Q: What does DD-r²SCANH with spin-orbit coupling give for barite-type RbClO4?
A: The lowest direct band-to-band transition energy minus band gap in DD-r2SCANH is 0.02 eV.

Q: What does PBE give for Ge3Te2S [P3m1]?
A: The computed bandgap energy is 0.48 eV.